Simulation summary

When Li2TlAlSe4 [I-4] is calculated with r²SCAN+rVV10 shifted to the HSE06 gap, the calculated absorption threshold measured from the band-gap energy is 0.01 eV, the direct absorption edge (α = 10 μm⁻¹) is 2.80 eV, the direct-transition absorption coefficient α(589 nm) is 0.00 per μm and the photovoltaic efficiency limit of a 0.5 μm film from direct optical transitions is 13.4 %.